Simulation summary

r2SCAN run on ScRu3Be2Al6 (space group P6/mmm, hexagonal), species: O2 finished: energy given off on taking up O2 = 11.89 eV per molecule, mass that the first step takes up as O2 = 3.4 %